With HSE06 on r2SCAN geometries, we obtain for N-site-doped GaN (P63mc, [Cl]/([Cl]+[N]) = 2.78%, N_Cl = 1.2×10²¹ cm⁻³) (periodic charge-neutral doping, pristine r2SCAN lattice constants, SOC not included) (remark: this method missed its lab check) an optical m* for n-type carriers of 0.599 mₑ and an ωp (unscreened) of 2.37 eV. With r2SCAN, we obtain for crystalline GaSb (F-43m) containing 6.25 Se_Sb impurities per hundred Sb sites (1.1×10²¹ cm⁻³) (non-SOC calculation, ordered array of charge-neutral dopants, undoped r2SCAN+rVV10 cell parameters) (remark: the same calculation in HSE06 missed its lab check; the mass is rough, as the band is strongly mixed; the sampled k-points may miss some valleys) an optical m* for n-type carriers of 0.221 mₑ and an ωp (unscreened) of 2.62 eV.